formula; space group; case; method; remark; result; experiment
(11-20) BaZn2Sb2 surface; P-3m1; 9.1 Å thick layer; MGGAC; -; valence band maximum below the vacuum level 3.9 eV; -
WRh3; P63/mmc; La substituting for W, 1 in 6; HSE06; -; electronic density of states near the Fermi level (within about 0.4 eV) 0.557 states/eV per atom; -
Sc2ZnVO6; P1; neutral oxygen vacancy defect (site 5 of 6), 30-site supercell; r2SCAN; -; "net spin magnetic moment per cell 5 Bohr magnetons; maximum local spin moment 1.506 Bohr magnetons"; -
Ni9Sn2Sb; I4/mmm; -; HSE06; -; electronic density of states near the Fermi level (within about 0.4 eV) 0.428 states/eV per atom; -
(1 1 0) Y3Au2Ga surface; P4/mmm; 10.0 Å thick layer; r2SCAN; -; specific surface energy 1.1 J m-2; -
(0 1 0) Ti3Se4 surface; C2/m; 5.2 Å thick layer; HSE06; doubtful: it includes the strain energy of another functional's geometry; specific surface energy 0.5 J m-2; -
(1 1 0) SrMoF6 surface; I4/m; 13.0 Å thick layer; r2SCAN; doubtful: it includes the strain energy of another functional's geometry; specific surface energy 0.2 J m-2; -
YInGeS4; P21; -; DD-RSH-CAM; -; "calculated maximum gap around the Fermi energy 2.235 eV; calculated energy gap between occupied and unoccupied states 2.235 eV"; -
Y2Cu3Si; Pmm2; -; r2SCAN; -; electronic density of states near the Fermi level (within about 0.4 eV) 0.560 states/eV per atom; -
RhCo; -; film with its surfaces parallel to the (110) planes, roughly 9 Å in thickness, a {100} face of the cubic parent, outermost cobalt substituted with nickel; HISS; -; calculated band gap 0.0 eV; -
tetragonal PbTiO3; P4mm; -; G0W0+BSE; -; "Eb (lowest direct exciton) 0.510 eV; reflectance at 589 nm 16.54 %; real refractive index (589 nm) 2.371"; refractive index 2.6977 (at 589 nm)
Sc4IrCuAuIn; P2/m; -; HSE06; -; "electronic density of states near the Fermi level (within about 0.4 eV) 0.454 states/eV per atom; ΔH_mix relative to Sc4IrCu2In (R-3m) and Sc4IrAu2In (R-3m) -1.551 meV atom⁻¹"; -
Co5Ge3; P63/mcm; zinc on the germanium site, on 1 of 12 sublattice sites; HSE06; doubtful: the run may have ended in a false, metastable or unconverged electronic or spin state; "electronic density of states near the Fermi level (within about 0.4 eV) 0.149 states/eV per atom; spin polarization near the Fermi level 21.29 %; net spin magnetic moment per cell 27.68 Bohr magnetons; maximum local spin moment 1.753 Bohr magnetons"; -
Ta5W4; I4/mmm; -; PBEsol; -; "c33 383.5 GPa; c44 71.01 GPa; νH 0.359; longitudinal sound speed in the polycrystalline material 4.440 km s⁻¹; polycrystalline transverse sound velocity 2.082 km s⁻¹; Debye temperature (elastic) 273.3 K"; -
MoN; P3m1; bismuth on the molybdenum site, on 1 of 18 sublattice sites; r2SCAN; -; substitution energy 5.0 eV; -
(1 1 0) Ni5Ge surface; Cmme; 6.0 Å thick layer; PBEsol; -; net magnetic moment μ 0.2 μB/atom; -